Calculations on Lu8C3N (R-3m) with DFT (PBEsol) yield an energy of formation of -0.61 eV/atom.
Calculations on AuZn4Ga (P4/mmm) with r²SCAN-L yield a density of states within about 0.4 eV of the Fermi level of 0.244 states/eV per atom.
Calculations on aluminum-site lead in 413 MAX phase Ti4AlN3 (25% Pb doping) with r2SCAN meta-GGA yield a lattice constant a of 3.003 Å, a lattice constant c of 23.50 Å, a mean distance from the doped site to its 12 nearest neighbours of 3.006 Å and a change in volume per atom of 1.961 %.
Calculations on CsYbS2(11-20) surface (R-3m) (d_slab = 7.9 Å) with HSE12s (remark: 4f levels left out) yield an electron affinity of 1.45 eV.
Calculations on silicon-site aluminum in CaPd2GeSi (I4mm) (1-in-5 replacement) with HSE06 hybrid DFT yield a density of states within about 0.4 eV of the Fermi level of 0.414 states/eV per atom.
With r2SCAN meta-GGA, we obtain for scandium-site indium in scheelite-type scandium vanadate (I4_1/a) (1-in-4 replacement) a substitution energy of 5.34 eV.
With HSE06 hybrid DFT, we obtain for Na2TlNbO4(100) surface (I-42m) (d_slab = 8.8 Å) a calculated band gap of 3.55 eV.
With PET-MAD-S 1.6+D3(BJ) (machine-learned potential), we obtain for Cs2Tl3I4Br (C2/m) an energy of formation of -1.37 eV/atom.
Calculations on Ti2TaNbC4(110) surface (P4mm) (d_slab = 11.0 Å) with DFT (PBEsol) yield a surface energy of 1.79 J/m2.
Calculations on Cd4ZnO5(11-20) surface (R3m) (d_slab = 5.2 Å) with r2SCAN meta-GGA yield an electron affinity of 4.51 eV.
Calculations on aluminum-site silicon (next to 6 Ni and 2 Ru) in RuNi2Al3 (P-3m1) (1-in-18 replacement) with r²SCAN+rVV10 yield a substitution energy of 0.40 eV.
Calculations on Hf3TiMn3Ir (Pmmm) with PBEsol+DMFT yield a largest lasting moment of a d shell in the paramagnet of 0.532 μB, a largest instantaneous moment of a d shell of 1.944 μB and a mass enhancement of the quasiparticles of 1.452.